{"formula": "Zr4Sb3", "sg": "I-43d", "xc": "DFT-r2SCAN", "volume-normalised absorption cross-section of a small spherical particle in water over 400–700 nm [μm²/μm³]": 16, "volume-normalised absorption cross-section of a small spherical particle in water over 700–1350 nm [μm²/μm³]": 6.1}